Calculated properties

compound & symmetry & case & functional & Curie temperature T$_{C}$ in the mean-field approximation from the spin-disordered state [K] \\
\hline
LaMn7O12 & Im-3 & transition: Curie & r2SCAN disordered spins, mean field & 653 \\
monoclinic Cr1 O3 Ti1 & Cc, monoclinic & transition: Curie & r2SCAN disordered spins, mean field & 891 \\
orthorhombic MnCoSi & Pnma & transition: Curie & PBE disordered spins, mean field & 500 \\